Computed values

RhSrBa₂O₆ (Fm3̄m) by r2SCAN meta-GGA → mean spins with what they induce (Rh) 2.87 μB
AgGeTaO5 (C2/c) by r2SCAN meta-GGA → bulk modulus 101 GPa